compound  case  method  remark  IP [eV]
MoSe2  sheet, +2% biaxial strain in its plane  r2SCAN  -  5.63
MoS2  two-dimensional structure  r2SCAN  -  6.15
ZrSSe  two-dimensional structure, biaxial in-plane strain ε = +1%  PBEsol  doubtful  5.90
SiP  sheet  r2SCAN+D3(BJ)  -  6.01